First-principles data

r²SCAN+SOC + Boltzmann transport with a constant mean free path gives rock salt lanthanum monoantimonide (r2SCAN-optimized geometry) (remark: the same calculation in r2SCAN missed its lab check; without dispersion, so weakly bound layers or chains may lie too far apart; its Fermi surface is small, so slight doping could change this greatly) an apparent carrier density from the size of the mean Hall coefficient at 295 K of 0.0829 ×10²² cm⁻³ and a Hall mobility at 295 K per nm of mean free path of 4.08 cm²/(V s). PBEsol + Boltzmann transport with a constant mean free path gives B2 CaCd (Pm-3m) (r2SCAN structure) (remark: the same calculation in r2SCAN missed its lab check) an apparent carrier density from the size of the mean Hall coefficient at 295 K of 11.2 ×10²² cm⁻³ and a Hall mobility at 295 K per nm of mean free path of 0.515 cm²/(V s). PBEsol + Boltzmann transport with a constant mean free path predicts that CaZn2Al2 (I4/mmm) (r2SCAN structure) (remark: the same calculation in r2SCAN missed its lab check) has an apparent carrier density from the size of the mean Hall coefficient at 295 K of 4.03 ×10²² cm⁻³ and a Hall mobility at 295 K per nm of mean free path of 1.34 cm²/(V s). r²SCAN+SOC + Boltzmann transport with a constant mean free path gives B1 lutetium monotelluride (r2SCAN-optimized geometry) (remark: the same calculation in r2SCAN missed its lab check; without dispersion, so weakly bound layers or chains may lie too far apart; the lattice has imaginary phonons at 295 K in one or more functionals) an apparent carrier density from the size of the mean Hall coefficient at 295 K of 2.46 ×10²² cm⁻³ and a Hall mobility at 295 K per nm of mean free path of 2.15 cm²/(V s). r²SCAN + Boltzmann transport with a constant mean free path predicts that NbRh3 (Pm-3m, no. 221) (r2SCAN-optimized geometry) (remark: this method missed its lab check; the bands' parts of the mean Hall coefficient nearly cancel, so unequal scattering could change even its sign) has an apparent carrier density from the size of the mean Hall coefficient at 295 K of 6.51 ×10²² cm⁻³ and a Hall mobility at 295 K per nm of mean free path of 1.02 cm²/(V s). PBEsol + Boltzmann transport with a constant mean free path gives Pd5AlI2 (I4/mmm, no. 139) (r2SCAN-optimized geometry) (remark: the same calculation in r2SCAN missed its lab check; without dispersion, so weakly bound layers or chains may lie too far apart; so anisotropic that a polycrystal's value can lie far from the mean) an apparent carrier density from the size of the mean Hall coefficient at 295 K of 1.36 ×10²² cm⁻³ and a Hall mobility at 295 K per nm of mean free path of 1.15 cm²/(V s). r²SCAN+SOC + Boltzmann transport with a constant mean free path predicts that LiMgAuSn (F-43m, no. 216) (r2SCAN-optimized geometry) (remark: the same calculation in r2SCAN missed its lab check; the lattice has imaginary phonons at 295 K in one or more functionals) has an apparent carrier density from the size of the mean Hall coefficient at 295 K of 29.4 ×10²² cm⁻³ and a Hall mobility at 295 K per nm of mean free path of 0.0619 cm²/(V s). r²SCAN + Boltzmann transport with a constant mean free path predicts that gamma-titanium monohydride (P42/mmc, no. 131) (r2SCAN-optimized geometry) (remark: this method missed its lab check; the lattice has imaginary phonons at 295 K in one or more functionals; the bands' parts of the mean Hall coefficient nearly cancel, so unequal scattering could change even its sign; so anisotropic that a polycrystal's value can lie far from the mean) has an apparent carrier density from the size of the mean Hall coefficient at 295 K of 37.1 ×10²² cm⁻³ and a Hall mobility at 295 K per nm of mean free path of 0.111 cm²/(V s). LAK + Boltzmann transport with a constant mean free path predicts that Li13Sn5 (P-3m1, no. 164) (r2SCAN-optimized geometry) (remark: the same calculation in r2SCAN missed its lab check; so anisotropic that a polycrystal's value can lie far from the mean) has an apparent carrier density from the size of the mean Hall coefficient at 295 K of 1.53 ×10²² cm⁻³ and a Hall mobility at 295 K per nm of mean free path of 1.60 cm²/(V s). r²SCAN + Boltzmann transport with a constant mean free path predicts that CaBe2Ge2-type YIr2Si2 (r2SCAN-optimized geometry) (remark: this method missed its lab check; so anisotropic that a polycrystal's value can lie far from the mean) has an apparent carrier density from the size of the mean Hall coefficient at 295 K of 2.22 ×10²² cm⁻³ and a Hall mobility at 295 K per nm of mean free path of 1.80 cm²/(V s). LAK + Boltzmann transport with a constant mean free path predicts that Heusler Ni2NbAl (r2SCAN-optimized geometry) (remark: the same calculation in r2SCAN missed its lab check; the lattice has imaginary phonons at 295 K in one or more functionals) has an apparent carrier density from the size of the mean Hall coefficient at 295 K of 2.06 ×10²² cm⁻³ and a Hall mobility at 295 K per nm of mean free path of 2.42 cm²/(V s). r²SCAN + Boltzmann transport with a constant mean free path gives ε-NiIn (P6/mmm) (r2SCAN structure) (remark: this method missed its lab check; so anisotropic that a polycrystal's value can lie far from the mean) an apparent carrier density from the size of the mean Hall coefficient at 295 K of 1.50 ×10²² cm⁻³ and a Hall mobility at 295 K per nm of mean free path of 3.13 cm²/(V s). PBEsol + Boltzmann transport with a constant mean free path predicts that BaPtCd2 (Cmcm, no. 63) (DFT-r2SCAN optimised structure, a0 < c0 < b0) (remark: the same calculation in r2SCAN missed its lab check; so anisotropic that a polycrystal's value can lie far from the mean) has an apparent carrier density from the size of the mean Hall coefficient at 295 K of 4.03 ×10²² cm⁻³ and a Hall mobility at 295 K per nm of mean free path of 0.794 cm²/(V s). r²SCAN+SOC + Boltzmann transport with a constant mean free path predicts that Bi5Cu4S10 (C2/m) (r2SCAN structure, axes b < c < a) (remark: the same calculation in r2SCAN missed its lab check; so anisotropic that a polycrystal's value can lie far from the mean) has an apparent carrier density from the size of the mean Hall coefficient at 295 K of 0.382 ×10²² cm⁻³ and a Hall mobility at 295 K per nm of mean free path of 2.37 cm²/(V s). r²SCAN+SOC + Boltzmann transport with a constant mean free path gives luberoite (Pt5Se4) (crystal structure from r2SCAN, cell edges b, a, c in order of increasing length) (remark: the same calculation in r2SCAN missed its lab check) an apparent carrier density from the size of the mean Hall coefficient at 295 K of 6.38 ×10²² cm⁻³ and a Hall mobility at 295 K per nm of mean free path of 0.333 cm²/(V s). r²SCAN+SOC + Boltzmann transport with a constant mean free path predicts that B2 LuRh (r2SCAN-optimized geometry) (remark: the same calculation in r2SCAN missed its lab check; the mean Hall coefficient's sign depends on the scattering that is assumed) has an apparent carrier density from the size of the mean Hall coefficient at 295 K of 18.8 ×10²² cm⁻³ and a Hall mobility at 295 K per nm of mean free path of 0.195 cm²/(V s).